Simulation summary

Formula & Method & Remark & Result \\
\hline
film of ScRh$_{3}$ (110) on GdGaO$_{3}$ (001) & r2SCAN+rVV10 & this method failed a lab check: work of separation & W$_{sep}$ 2.25 J/m² \\
TaRh$_{3}$/SiGe (001) contact & r2SCAN with HSE06 band edges & this method failed its lab check & electron Schottky barrier 0.64 eV; hole Schottky barrier 0.39 eV \\